hexagonal TiNb₂CN₂ (P6̄m2) by PET-OMat-S (machine-learned potential) -> lowest optical-branch frequency at the BZ center (negative for an imaginary mode) 144.9 cm⁻¹